DFT results

At the r2SCAN level, Ba₃Cu₄O₈Y in P4/mmm shows a formation energy of -2.04 eV per atom.

According to HSE06, Sb₂Se₃Te in P2₁/m has a calculated band gap of 0.52 eV.

At the r2SCAN+rVV10 level, the (101) facet of Al₃CuN₅P in P2₁ shows a surface energy of 2.29 J/m².

According to r2SCAN, Ge₃KNi₅ in P4/mmm has a density of 6.84 g/cm³, a cohesive energy of 4.15 eV/atom and a states at Fermi level of 0.563 per eV per atom.

According to PBEsol, the (120) facet of Ag₂AlCd₂O₁₂V₃ in Cc has a surface energy of 0.60 J/m².

At the r2SCAN level, NbO₃Tl in P4mm shows a net magnetic moment of 0.00 μB per atom.

At the r2SCAN level, the (0001) surface of delafossite AgRhO2 in R-3m (remark: may be polar) shows a surface energy of 1.15 J/m².

At the a search for surface states (r2SCAN) level, SrBePF in P4/nmm shows a calculated reach of empty surface states into the gap of 0.00 eV, a calculated reach of filled surface states into the gap of 0.04 eV and a calculated part of the gap that surface states fill of 0.04 eV.

At the r2SCAN level, the (101̄1) facet of B₄HoSc in P6/mmm shows a surface energy of 2.50 J/m².

According to r2SCAN, Ti18N11 in P3 (no spin) has a volume of 11.5 Å³ per atom.

At the HSE06 level, AlLiS₄Zn₂ in Pc shows a calculated least direct gap of 4.19 eV.

According to r2SCAN, Ni₉WZn₂ in I4/mmm has a density of 10.35 g/cm³, an energy above competing phases of 63 meV/atom, a cohesive energy of 4.46 eV/atom and a states at Fermi level of 0.93 per eV per atom.

At the HSE06 level, CsBiHf2S6 in C2/m shows a calculated band gap of 1.99 eV.

At the the study of a defect in HSE06 (with r2SCAN's lattice and size correction) level, Sn on Sc's site in ScGaS3 in Pnma shows a Sn's donor level below the conduction-band bottom, by HSE06 of 1.10 eV, a defect's acceptor level by HSE06, above the valence-band top of 2.12 eV and a defect's deepest level by HSE06, from the nearer band edge of 1.10 eV.

According to HSE06, F₄NaTl in P6₃mc has a calculated least direct gap of 5.11 eV and a calculated band gap with spin-orbit coupling of 4.43 eV.

According to r2SCAN, the (202̄1) facet of C₅TiW₄ in P6̄m2 has a surface energy of 3.55 J/m².